Simulation summary

| crystal | system | method | remark | average formation energy per adsorbate at a coverage of 1.6 nm⁻², relative to gas-phase CH4, NH3 and H2 [eV] | average formation energy per adsorbate at a coverage of 3.7 nm⁻², relative to gas-phase CH4, NH3 and H2 [eV] | average formation energy per adsorbate at a coverage of 4.3 nm⁻², relative to gas-phase CH4, NH3 and H2 [eV] |
|---|---|---|---|---|---|---|
| adlayer of Me-amd on Al/Cu-terminated θ-CuAl2(101) | 1.88 nm² cell, Me-amd: N,N'-dimethylacetamidinate | RPBE//rev-vdW-DF2 | not checked against measurements; the surface itself rearranges | 4.76 | 5.63 | 6.08 |